Computed values

gas-phase DI channel e⁻ + SiHF → 2e⁻ + SiF⁺ + H / ωB97M-V//ωB97X-D3(BJ) (remark: not checked against measurements) / thermochemical threshold at 0 K 10.34 eV